Calculated properties

Formula & Symmetry & Method & Calculated E$_{g}$ (direct) [eV] & Calculated E$_{g}$ (with SOC) [eV] \\
\hline
MgC$_{20}$N$_{2}$F$_{28}$ & P$\bar{1}$ & HSE06 & 5.09 & 5.06 \\